As2Te5 (C2/m), +2% biaxial strain in the (100) plane, other dimensions held by r2SCAN+D3(BJ) → calculated band gap 0.0 eV